Compound & System & Functional & Workfunction [eV] \\
\hline
CoNiBr4 & freestanding sheet & WC & 5.69 \\